Computed values

At the r2SCAN+rVV10 level, HgCdSeS (R3m) shows an electron eff. mass (ab plane) of 0.035 m0 and an electron effective mass along the c axis of 0.067 m0.